- SiAs2Se4 (space group P4_2/m): HSE06 calculated least direct gap 2.56 eV, calculated band gap with spin-orbit coupling 2.20 eV
- InAlTe2 (space group C2/c): HSE06 calculated least direct gap 0.74 eV
- MgYNd2O5Cl (space group P2_1/c): HSE06 (remark: 4f levels left out) calculated least direct gap 5.45 eV
- AlSrLiN2 (space group P2/m): HSEsol calculated least direct gap 2.64 eV, calculated band gap with spin-orbit coupling 2.11 eV, density 4.04 g/cm³, energy above competing phases 97 meV/atom
- HgRb2I2Cl2 (space group P2_1/m): HSE06 calculated least direct gap 3.39 eV, calculated band gap with spin-orbit coupling 3.17 eV
- Nb9O25As (space group I-4): HSE06 calculated least direct gap 3.83 eV
- La3Li3Te2O12 (space group Ia-3d): HSE06 calculated least direct gap 5.11 eV, density 5.70 g/cm³, energy above competing phases -32 meV/atom
- Li4Mg2GeSi3Te4S8 (space group P1): HSE06 calculated least direct gap 2.20 eV, calculated band gap with spin-orbit coupling 2.14 eV